{"formula": "CaCuAl", "sg": "P-62m", "xc": "r2SCAN+SOC", "V/N [A^3/atom]": 19.8}
{"formula": "Sr2ZnAsSb", "sg": "P21/m, #11", "xc": "rev-vdW-DF2", "directionally averaged hole effective mass (harmonic mean) [mₑ]": 0.122}
{"formula": "CaBiAsO6", "sg": "P312, #149", "case": "under biaxial strain of -0.5% in the (11-20) plane", "xc": "RS-DDH", "calculated bandgap [eV]": 4.02}
{"formula": "MnCoTe", "sg": "F-43m, #216", "xc": "HSE06", "remark": "doubtful: the run may have ended in a false, metastable or unconverged electronic or spin state", "lowest optical phonon frequency at Γ (imaginary shown as negative) [cm⁻¹]": -300.4}